First-principles data

Within rev-vdW-DF2, Pt_3 on H-terminated Si(100)-(2×1), one H per dimer atom (lowest form found, including any reaction with the surface) (remark: the same calculation in r2SCAN+rVV10 missed its lab check; may include a change of the surface itself; it reacts with the surface, and a lower structure may well be missing) is found to have an energy released per atom when isolated adatoms aggregate into the cluster (positive if exothermic) of 0.55 eV and an E_form per atom (vs. bulk metal) of 0.36 eV.

Within transition-state theory on HSE06-D3(BJ)//r2SCAN+rVV10, tricarbonyl(trimethylenemethane)ruthenium adsorbed on a full inhibitor layer of acetylacetone (enol) (bound by Hacac + OH* → C5H7O2* + H2O; 3.3 per nm²), less one molecule per cell, on amorphous HfO2 with 6.7 OH per 100 Å² of surface (1.19 nm² cell) (remark: not checked against measurements; one patch of a glass that a learned potential made; with estimated vibrations) is found to have a log10(k_des/s⁻¹) for molecular desorption at 150 °C of 12.2.

The reaction O-[C3H9Si]* + Hf(OiPr)4 → O-Hf(OiPr)3* + [C3H9Si]OiPr (Hf(OiPr)4 = tetraisopropoxohafnium) at a full inhibitor layer of (dimethylamino)trimethylsilane (bound by SiMe3(NMe2) + H* → SiC3H9* + C2H7N; 2.8 per nm²), less one molecule per cell, on amorphous SiO2 with 4.1 OH per 100 Å² of surface (1.45 nm² cell) was studied in r2SCAN+rVV10 (remark: not checked against measurements; one patch of a glass that a learned potential made; the slab has a lower form), where its reaction energy to the adsorbed products, relative to the separated reactants equals -0.91 eV and its reaction energy including product desorption, relative to the separated reactants equals -0.70 eV.

Within harmonic transition-state theory on optB88-vdW//rev-vdW-DF2, the reaction CNH* → NH* + C* on Ru(10-11) (remark: the same calculation in rev-vdW-DF2 missed its lab check on barriers) is found to have a log10(k_f/s⁻¹) at 200 °C of 3.6, a log10(k_f/s⁻¹) at 300 °C of 5.3, a log10(k_f/s⁻¹) at 400 °C of 6.4 and a base-10 logarithm of the per-site reverse rate constant in s⁻¹ at 300 °C and unit coverages of -4.6.

Within r2SCAN meta-GGA, polar orthorhombic (Pca21) HfO2 with N on 9.38% of the anion sites and compensating vacancies on 4.69% of the O sites (stress-free, Hf32O55N6 cell, single domain, axis 1 the long one and 3 along the polarization as counted from fluorite) (remark: not checked against measurements) is found to have a C44 of 79 GPa, a C55 of 71 GPa and a C66 of 103 GPa.

the gas-phase dissociative electron attachment e⁻ + SiMe(CF3) → SiMe⁻ + CF3 was studied in ωB97M-V//ωB97X-D3(BJ) (remark: not checked against measurements), where its thermochemical reaction threshold ΔE(0 K) equals 2.56 eV.

Within a mean-field microkinetic model on rev-vdW-DF2 (worse than guessing on published processes), thermal ALD of MoSi2 on the Si-terminated (112) face of MoSi2 in its tetragonal structure (Mo(C6H6)2 pulse then Si3H8 pulse) (doses: 10 Pa for 2 s then 100 Pa for 10 s, with 5 s purges) (remark: this model missed its lab check; the model has no sink for the precursor's carbon, so any that stays limits growth; saturation is unsure, as dense layers rebuild the surface; rests on which adsorbates are assumed to crowd each other; the precursor may go on decomposing, so the real window may end far lower; the film may be impure) is found to have an ALD window start temperature (temperature scan 50 to 400 °C) of 375 °C.

Within r2SCAN meta-GGA, a Si dangling bond (backed by two Si and one O) with P in place of the Si near the interface of HfO2 on Si(001) (0.6 Å into the Si from interface 2, the lower (001) face of Si against HfO2) (remark: one site in one model; not checked against measurements) is found to have a passivation reaction energy (negative if exothermic) exchanging atoms with black P and Si (Fermi level at mid-gap of Si) of -0.38 eV.